Formula & Space group & Case & Method & Remark & Result & expt. \\
\hline
rutile TiO2 & P42/mnm & vacancy of Ti next to interstitial H & HSE & sensitive to the host's soft mode & metastable (-/2-) CTL above the VBM 1.35 eV; metastable (-/2-) CTL below the CBM 2.03 eV; metastable (2-/3-) CTL above the VBM 0.29 eV; metastable (2-/3-) CTL below the CBM 3.09 eV & - \\
(100)-oriented monoclinic Ni$_{5}$Ge surface & #12 & NiGe termination above 2 Ni and, on the other side, 2 Ni termination above 2 Ni & r²SCAN & - & avg. surface energy γ$_{s}$ 2.11 J m-2; azimuthally averaged mean surface stress (tensile > 0) 2.2 N/m & - \\
(0001)-oriented θ-Ni$_{2}$Si surface & - & Ni termination above NiSi & r²SCAN & - & work function Φ 4.4 eV & Ni2Si (Pnma): work function 4.94 eV \\
(110)-oriented cubic Laves phase TaCr$_{2}$ surface & - & a half-occupied layer of Cr termination above TaCr & r²SCAN & - & avg. surface energy γ$_{s}$ 3.53 J m-2; azimuthally averaged mean surface stress (tensile > 0) 3.6 N/m & - \\
rhombohedral MgCdTe$_{2}$ & #160 & missing Mg atom & r2SCAN+rVV10 with HSE06 band edges & - & FWHM at 300 K of the luminescence from electron capture by a centre of charge -1 0.36 eV & - \\
monoclinic Zr$_{3}$Sn$_{2}$Se$_{8}$ & #12 & H interstitial, in the growth that favours it most & r2SCAN+rVV10 with HSE06 band edges & further charges may be stable & formation energy for E$_{F}$ in the middle of the band gap 1.05 eV & - \\
α-quartz GeO$_{2}$ & #152 & H interstitial next to N replacing O & HSE & shallow levels aren't counted & max. stable charge state 2 e; most negative stable charge state 0 e & - \\
triclinic Ag$_{6}$Mo$_{10}$O$_{33}$ & #2 & missing Mo atom, site 2i at 0.18 -0.0 0.68 & r2SCAN with HSE06 band edges & further charges may be stable & no. of unpaired e⁻ (charge 0) 0.00; no. of unpaired e⁻ (charge -1) 1; no. of unpaired e⁻ (charge -2) 2; no. of unpaired e⁻ (charge -3) 1; no. of unpaired e⁻ (charge -4) 0.00; no. of unpaired e⁻ (charge -6) 0.00 & - \\
trigonal YOF & - & native Y interstitial & DD-RSH-CAM & - & free-to-bound emission linewidth at 300 K (hole capture in charge state +2) 0.68 eV & - \\
orthorhombic SrLaInO$_{4}$ & #29 & In-on-La antisite & r2SCAN with HSE06 band edges & - & free-to-bound emission linewidth at 300 K (hole capture in charge state -2) 0.65 eV & - \\
cubic Y2O3 & Ia-3 & Ge on Y's site next to Ge on Y's site & r²SCAN & some electrons of Ge_Y–Ge_Y(-4) may be the host's own; the host may rearrange around Ge_Y–Ge_Y(-4); some electrons of Ge_Y(-2) may be the host's own & binding energy E$_{b}$ (Ge$_\text{Y}^{2-}$ + Ge$_\text{Y}^{2-}$ -> (Ge$_\text{Y}$-Ge$_\text{Y}$)$^{4-}$, isolated defects minus complex) -0.02 eV & - \\
zinc-blende GaP & F-43m & O on P's site next to S on P's site & HSE & - & metastable (2+/+) CTL above the VBM 1.10 eV; metastable (2+/+) CTL below the CBM 1.13 eV & - \\